DFT results

S3SeTe2Zn6 (space group Cm, monoclinic) by TASK -> calculated smallest valence-to-conduction band gap at the same k-point 2.054 eV
C6H14O5 (space group C2, monoclinic), at 3 GPa by rVV10 -> calculated smallest valence-to-conduction band gap at the same k-point 6.013 eV
O8Ti3Zr (space group Pm, monoclinic), +2.4% uniaxial strain along [010], other dimensions held by DFT-HSE06 -> calculated smallest valence-to-conduction band gap at the same k-point 4.135 eV
Ge5Si3 (space group P-4m2, tetragonal) by MN15-L -> calculated smallest valence-to-conduction band gap at the same k-point 0.798 eV